compound, space group, system, theory, Seebeck coefficient with 10¹⁹ holes per cm³ at 300 K from the bands alone [μV/K], conductivity mass with 10¹⁹ holes per cm³ at 300 K [mₑ], complexity factor with 10¹⁹ holes per cm³ at 300 K, peak power factor with holes at 300 K for 10 fs [μW/(cm K²)], peak power factor with holes at 300 K for 10 fs along the best axis [μW/(cm K²)], ratio of the best axis's peak power factor with holes at 300 K to the worst axis's at that doping
K2TlSb, Fm-3m, "temperature: 300, bands: hse06, doping: 19", "Boltzmann transport at a constant relaxation time (r2SCAN's bands fitted to HSE06's, with spin-orbit coupling)", 477, 0.38, 36.0, 90.7, 90.7, 1.0
Cs4CdGa12Sb6P4, I-43m, "temperature: 300, bands: hse06, doping: 19", "Boltzmann transport at a constant relaxation time (r2SCAN's bands fitted to HSE06's, with spin-orbit coupling)", 355, 0.85, 2.5, 10.1, 10.1, 1.0